First-principles data

CH2 adsorbed on Ir(111) precovered with 1.9 (Cp) per nm², 1.61 nm² cell | rev-vdW-DF2 (remark: this method missed its lab check on clean surfaces; an adsorbed state may be short-lived; the layer has a lower arrangement that the search missed) | formation energy relative to CH4(g) and H2(g): 0.73 eV
an O vacancy near the interface of amorphous La2O3 on amorphous HfO2, 3.2 Å into the amorphous HfO2 from interface 1, at a site bonded to 4 Hf, Fermi level at the VBM of amorphous La2O3, against O2 molecules | DFT-HSE06 (remark: one site in one model; the defect moves or rebonds away from this site; not converged with the cell's size; a lower structure may be missing; not checked against measurements) | ΔEf, charge state +2: -1.83 eV